We ran ωB97M-V//r2SCAN+rVV10 on the reaction O-H* + O-AlCl2* → (O)2AlCl* + HCl (later ligand exchange; following O-H* + AlCl3 → O-AlCl2* + HCl; the grafted Al is bonded to one O and one OH of the surface) on amorphous SiO₂ with 4.1 OH/nm² (1.45 nm² cell) (remark: r2SCAN+rVV10 missed its lab check on barriers; one patch of a glass that a learned potential made) and found that its activation barrier is 1.34 eV.
When the isolated neutral Te–Hf diatomic system (lowest electronic state found) is calculated with scalar-relativistic r2SCAN, the energy of the next electron configuration found above the lowest (1.4 Å apart) is 0.78 eV, the energy of the next electron configuration found above the lowest (1.5 Å apart) is 0.12 eV, the energy of the next electron configuration found above the lowest (1.6 Å apart) is 0.18 eV, the energy of the next electron configuration found above the lowest (1.8 Å apart) is 0.19 eV, the energy of the next electron configuration found above the lowest (2 Å apart) is 0.30 eV and the energy of the next electron configuration found above the lowest (2.2 Å apart) is 0.31 eV.